First-principles data

Task: estimate the DFT-PBEsol result for Al5 Co1 Cu3 Ni1 (P4mm).
Answer: density of states within about 0.4 eV of the Fermi energy 0.275 states/eV per atom, spin polarization around the Fermi energy -5.72 % and maximum local spin moment 0.509 Bohr magnetons

Task: estimate the DFT (LDA) result for Te substituting for I in Cs2TaI6 (Fm-3m) (1 in 24).
Answer: density of states within about 0.4 eV of the Fermi energy 0.652 states/eV per atom

Q: What does DFT-PBEsol give for Sb at the Bi position (SbBi) in a sheet of Bi1 Pd5 Se2 (1 in 4)?
A: The density of states within about 0.4 eV of the Fermi energy is 0.584 states/eV per atom.

Task: estimate the OFR2 result for Si at the Ga position (SiGa) in Ca2 Ga1 Mg3 (R3̄m) (25% Si).
Answer: density of states within about 0.4 eV of the Fermi energy 0.594 states/eV per atom

Task: estimate the BLYP result for Pb3 Ru2 Sn1 (Fmm2).
Answer: density of states within about 0.4 eV of the Fermi energy 1.049 states/eV per atom and formation energy referenced to the I4/mcm phases of RuSn₂ and RuPb₂ 10.03 meV/atom

Task: estimate the r²SCAN+D3(BJ) result for Sb at the Te position (SbTe) (site 7 of 8) in Mo2 Nb1 Te8 W1 (Pm) (1 in 32).
Answer: density of states within about 0.4 eV of the Fermi energy 0.335 states/eV per atom

Task: estimate the DFT-HSE06 result for Y at the Sr position (YSr) in Ag5 Sr1 (F4̄3m) (1 in 4).
Answer: density of states within about 0.4 eV of the Fermi energy 0.351 states/eV per atom

Task: estimate the DFT-PBEsol result for neutral Sb on the Hf site (SbHf) in Ga3 Hf3 Sb3 Ti7 (P6̄2m) (32-atom cell).
Answer: density of states within about 0.4 eV of the Fermi energy 0.817 states/eV per atom